Computed values

Formula & Symmetry & Method & Remark & E_mix (ref. SiO2 and GeO2, both I-42d) [meV/atom] \\
\hline
ordered Si0.5Ge0.5O2 & #82 & WC & doubtful: it includes the strain energy of another functional's geometry & 13.17 \\